Calculated properties

Q: What does BLYP give for the (001) surface of IrAsTe [P213] (12.3 Å film)?
A: The E_vac − E_CBM is 4.15 eV.

Task: estimate the BEEF-vdW result for CrRuIrGa(110) [F-43m, No. 216] (film thickness 4.2 Å) (remark: not the ground state).
Answer: net magnetic moment μ 0.14 μB per atom

Task: estimate the SG4 result for In5P2AsSb2(100) [Imm2, No. 44] (film thickness 6.5 Å).
Answer: ionization energy 4.81 eV

Q: What does PET-OMAD-S (machine-learned potential) give for a neutral H interstitial in Zr5Cu3 [P4/mmm, No. 123] (Cu-rich case, periodic cell with 32 atoms) (remark: doubtful: the cells may differ in a second way, such as a distortion that only some of them made, so their differences needn't come from the stated change)?
A: The formation energy E_f is -0.75 eV.

Q: What does r2SCAN+D3(BJ) give for S-site As (site 2 of 6) in Mg3Cd4S6Se [Cm, No. 8] (1 in every 12 substituted)?
A: The net spin magnetic moment per cell is 1 μB and the largest atomic spin magnetic moment is 0.438 μB.

Q: What does GGA-PBEsol give for BaSn2Ge [I-42m, No. 121]?
A: The aggregate compressional wave velocity VP is 3.357 km/s, the transverse elastic wave velocity in the polycrystal is 1.904 km/s and the Debye temperature from elastic constants is 207.3 K.

Q: What does r2SCAN+D3(BJ)-ATM give for Al3B2As5 [R3m, No. 160]?
A: The V/N is 19.1 Å3/atom.

Task: estimate the r²SCAN result for Mn2Co2Ni2Au2N [Fmmm, No. 69].
Answer: net magnetic moment μ 1.27 μB per atom

Q: What does DFT-LDA give for Sn8Ge4Pb3Si [Pm, No. 6]?
A: The calculated Eg is 0.00 eV.

Task: estimate the r²SCAN result for the (110) surface of Pb5S3Se2 [I4/mmm] (9.0 Å film).
Answer: ionization energy 4.58 eV

Task: estimate the HSE result for the (001) surface of AgAs2 [P21/c] (15.4 Å film).
Answer: E_vac − E_CBM 4.59 eV

Task: estimate the r2SCAN+D3(BJ)-ATM result for a neutral H interstitial in CsClF6 [R-3, No. 148] (24-atom supercell).
Answer: net spin magnetic moment per cell 1 μB and largest atomic spin magnetic moment 0.449 μB

Task: estimate the MN15-L result for BaO3 [Aea2, No. 41].
Answer: harmonic mean of the directional hole effective masses 2.369 mₑ

Task: estimate the HSE result for a neutral At vacancy in La2Cl5At [Pm, No. 6] (vs. pure elements, 32 atoms/cell) (remark: doubtful: this method may have relaxed the cell to another structure than the given one).
Answer: formation energy E_f 3.20 eV

Q: What does DFT-LDA give for In-site Sn (site 1 of 5) in In5Ga3Te2Se6 [P1, No. 1] (1 in every 10 substituted) (remark: doubtful: it includes the strain energy of another functional's geometry)?
A: The energy of substitution is 1.15 eV.

Q: What does HSE give for VW2CN2(11-20) [P-6m2, No. 187] (film thickness 8.5 Å) (remark: doubtful: it includes the strain energy of another functional's geometry)?
A: The E_surf is 3.39 J/m^2.

Task: estimate the HSE result for Ba2PtAs2(010) [C2/m, No. 12] (film thickness 4.3 Å).
Answer: calculated Eg 0.79 eV

Q: What does DFT-LDA give for a (001) film of Co2Pt (~11 Å thick, outermost Co replaced by Ni)?
A: The density of states N(E) averaged over approximately EF ± 0.2 eV is 1.325 states/eV per atom, the near-EF spin polarization is -51.13 % and the largest atomic spin magnetic moment is 1.745 μB.

Task: estimate the AM05 result for a neutral Pd vacancy (site 4 of 4) in V2Pd9Bi [P4/mmm] (24-atom cell, from the pure elements) (remark: doubtful: it includes the strain energy of another functional's geometry).
Answer: formation energy E_f 1.61 eV

Task: estimate the r²SCAN result for Cd-site Hg in CdSiPAs [Cc, No. 9] (1 in every 8 substituted).
Answer: calculated largest energy gap near the Fermi level 1.455 eV and calculated E_LUMO − E_HOMO 1.455 eV

Q: What does r²SCAN give for the (010) surface of TlHfSe2Cl [P21/m] (11.3 Å film)?
A: The E_vac − E_CBM is 3.79 eV.

Task: estimate the r2SCAN+rVV10 result for a neutral Hf-on-Pt antisite defect in Hf2Pt2AlSb [Fdd2, No. 43] (vs. pure elements, 24 atoms/cell) (remark: doubtful: it includes the strain energy of another functional's geometry).
Answer: formation energy E_f 7.08 eV

Task: estimate the MS-PBEl result for Pd3AuCu(001) [C2/c, No. 15] (film thickness 4.5 Å).
Answer: density of states N(E) averaged over approximately EF ± 0.2 eV 1.464 states/eV per atom

Task: estimate the GGA-PBEsol result for HfIr2In [I4/mmm, No. 139].
Answer: frequency of the lowest Γ-point optical mode (negative values denote imaginary frequencies) 119.4 cm-1